Calculated properties

Within LAK on r2SCAN geometries, F_O-doped TiO2 anatase (I41/amd) at 0.781% O-site occupancy (4.6×10^20 cm^-3) (periodic array of neutral dopants, at the undoped r2SCAN lattice, no spin-orbit coupling) (remark: not checked against measurements) is found to have a band velocity at EF normalised to the undoped value after correction for band folding by the dopant array of 0.98, an unfolded spectral weight at the Fermi level of 99 %, a F-projected weight of the band at EF of 0.0 % and a percentage contribution of the replaced atom to the undoped band at the Fermi level of 0.0 %. wurtzite CdS (P6₃mc) containing 1.2×10²¹ cm⁻³ of Ga on the Cd site (6.25% substitution) (periodic array of neutral dopants, at the undoped r2SCAN+rVV10 lattice, no spin-orbit coupling) was studied in r2SCAN (remark: not checked against measurements; the mass is rough, as the band is strongly mixed), where its band velocity at EF normalised to the undoped value after correction for band folding by the dopant array equals 1.01.